DFT results

A (10-1)-oriented surface of monoclinic NaMnCl4 (space group C2/c) was studied in r2SCAN+rVV10, where its ionisation energy equals 7.80 eV.
monoclinic LuYO2(O2) (space group Cm) was studied in Boltzmann equation in r2SCAN, where its coherence fraction κC/(κP + κC) at 300 K from r2SCAN BTE calculations equals 1.01 %, its κL,max/κL,min at 300 K (r2SCAN, BTE) equals 1.43, its minimum over directions of the r2SCAN lattice thermal conductivity (LTC) at 300 K equals 12.5 W/mK, its r2SCAN Boltzmann-equation mean phonon linewidth relative to frequency at 300 K equals 1.21 % and its BTE-calculated mean phonon thermal conductivity κph at 300 K using the r²SCAN functional equals 15.72 W/mK.
tetragonal LaTa2Ir2 (space group I4/mmm) was studied in the Boltzmann equation for a metal (on r2SCAN's electron-phonon coupling, with PBEsol's spin-orbit correction), where its r2SCAN electron mean free path at 300 K, including any spin-orbit correction equals 7.7 nm, its r2SCAN electron-phonon resistivity at 300 K, SOC-corrected where applicable equals 18.85 μΩ cm, its ρ(300 K) for 8 nm × 8 nm wire (r2SCAN, SOC-corrected where applicable) equals 27.7 μΩ cm, its Drude relaxation time at 300 K (r2SCAN, with any spin-orbit correction) equals 13.6 fs, its ratio of the resistivity along the least conductive direction to that along the most conductive equals 1.96 and its electrical resistivity due to phonon scattering at 300 K along the least resistive direction equals 15.77 μΩ cm.
alpha-strontium metasilicate was studied in DFT-r2SCAN, where its κL along the highest-κ direction at 300 K (r2SCAN, BTE) equals 3.69 W/mK.
A (22-3)-oriented surface of monoclinic Cu2ZnSiTeSe3 (space group Cm) was studied in DFT-r2SCAN, where its γ_surf equals 0.42 J/m^2.
orthorhombic Pm4HgS2 (space group Cmcm) was studied in r2SCAN+rVV10, for the best-conducting or the mean polarisation (remark: above a zero of ε1 at 3.31 eV that is too damped to count), where its lowest plasmon resonance energy (max-conductivity or avg. polarization) equals 12.94 eV.
Within r2SCAN+DMFT at 600 K with a fixed double counting, orthorhombic Fe5Al6 (space group Immm) is found to have a resistivity change with the assumed scattering rate scaled by 0.1 of 13 %, a DMFT power factor in the paramagnetic state at 600 K of 1.0 μW/(cm K²) and an electronic thermal conductivity at 600 K from DMFT of 10.5 W/mK.
Within r2SCAN+rVV10, orthorhombic Ni4InSb (space group Cmcm) is found to have a magnetic moment per atom of 0.00 μB per atom.
Within DFT-r2SCAN, WRh5 (space group Cmcm) is found to have a V/N of 14.0 Å3/atom.
Within r2SCAN+rVV10, triclinic Ba3Ge2B6O16 (space group P-1) is found to have a rigidity modulus of 47 GPa and an elastic modulus of 118 GPa.
Within G0W0@r2SCAN, orthorhombic dicalcium stannate (Ca2SnO4) (space group Pbam) is found to have a calculated direct–fundamental quasiparticle gap difference (G₀W₀, electron–hole interaction neglected) of 0.03 eV.
cubic Rb2KAlF6 (space group Fm-3m) was studied in DFT-r2SCAN, where its magnetic moment per atom equals 0.00 μB per atom.
hexagonal KSnAs (space group P6_3mc) was studied in r2SCAN, of the electrons alone, at long wavelengths, where its linear birefringence equals 0.665 and its refractive index n equals 2.969.
Within Meep, on PBEsol, orthorhombic SrCaTl (space group Pnma) (gap: HSE06, wavelength: 365, period: 100, width: 30, height: 150) is found to have an extinction ratio of the wire-grid polarizer at 365 nm of 15.6 dB and a TM transmittance of the wire grid at 365 nm of 60 %.
Cs6GaSb3 (space group P21/m) was studied in DFT-r2SCAN, where its ρ_calc equals 4.53 g/cc, its E_hull (compound itself excluded from the hull) equals -53 meV per atom and its E_coh equals 2.06 eV/atom.
hexagonal SrZnOTe (space group P6_3mc) was studied in DD-r2SCANH with spin-orbit coupling, where its Eg^dir − Eg (DD-r2SCANH) equals 0.00 eV.